Formula & Functional & Result \\
\hline
P-doped a-Ti$_{0.33}$(Si,Ge)0.67/Si$_{0.5}$Ge$_{0.5}$ contact sample 3 (dopant on Si site 1, plane 3, coordination: 1 Ge + 3 Si) & PET-MAD (a learned potential, unrelaxed) & ΔE$_{seg}$ (bulk reference) -0.505 eV \\
boron dopant replacing silicon at site 2 of plane 1, next to 2 Ti, 2 Ge and 2 Si atoms, at the interface between Si$_{0.5}$Ge$_{0.5}$ and amorphous Ti$_{0.33}$(Si,Ge)0.67 (sample 4) & HSE06+SOC & ΔE$_{seg}$ (bulk reference) -0.503 eV; ΔΦ$_{Bn}$ 0.153 eV \\
a-Ti$_{0.33}$Si$_{0.67}$/Si (contact sample 1, dopant: Se_Si, plane 2, site 1, NN: 4 Si) & r2SCAN (VASP, relaxed) & ΔE$_{seg}$ (bulk reference) -1.17 eV; ΔΦ$_{Bn}$ -0.412 eV; dopant-induced volume change ΔV 4.34 Å3 \\
In for Si in plane 3 (site 1, with 3 Ge and 1 Si as neighbours) at a contact of amorphous Ti0.50(Si,Ge)0.50 on Si0.5Ge0.5, sample 4 & HSE06+SOC & ΔE$_{seg}$ (bulk reference) -0.847 eV; ΔΦ$_{Bn}$ 0.260 eV \\
Sb for Si in plane 4 (site 1, with 4 Si as neighbours) at a contact of amorphous Ti0.50Si0.50 on Si, sample 9 & r2SCAN (VASP, relaxed) & ΔE$_{seg}$ (bulk reference) -0.0441 eV; ΔΦ$_{Bn}$ -0.301 eV; dopant-induced volume change ΔV 10.6 Å3 \\
sample 1 of the a-Ti$_{0.33}$(Si,Ge)0.67/Si$_{0.5}$Ge$_{0.5}$ contact stack with Sb-for-Ge substitution in the amorphous layer (site 7, local environment: 4 Ti, 2 Ge) & r2SCAN (VASP, relaxed) & ΔE$_{seg}$ (bulk reference) -1.36 eV; ΔΦ$_{Bn}$ -0.0548 eV; dopant-induced volume change ΔV 5.82 Å3 \\
As for Si in plane 1 (site 3, with 2 Ti, 1 Ge and 2 Si as neighbours) at a contact of amorphous Ti0.50(Si,Ge)0.50 on Si0.5Ge0.5, sample 16 & PET-MAD (a learned potential, unrelaxed) & ΔE$_{seg}$ (bulk reference) -0.796 eV \\
a-Ti$_{0.33}$Si$_{0.67}$/Si (contact sample 1, dopant: Ga_Si, plane 4, site 1, NN: 4 Si) & r2SCAN (VASP, unrelaxed) & ΔE$_{seg}$ (bulk reference) -0.212 eV; ΔΦ$_{Bn}$ 0.637 eV \\